KLaZr2O6 [P4/mmm] (at 10 GPa) was studied in PBE0@PBE, where its computed electronic band gap equals 5.70 eV.
Experiment gives In0.5Al0.5N (alloy, wurtzite, P63mc) an optical gap of 2.56 eV (film, sputtered on sapphire, degenerate n-type 10^20-10^21 cm-3, Burstein-Moss shifted). ordered In0.5Al0.5N [P-6m2, No. 187] (on the lattice of GaAlN2) was studied in PBE, where its computed electronic band gap equals 1.67 eV.
When unstrained HfO2 (phase not stated) is measured, the band gap is 6.0 eV. Within HSE06@PBE, orthorhombic-I HfO2 [Pbca] (+1.6% biaxial strain in the (001) plane, other dimensions held) is found to have a computed electronic band gap of 5.84 eV.
Within PBEsol, NbAu7 intermetallic [Im-3m, No. 229] is found to have a computed electronic band gap of 0.00 eV.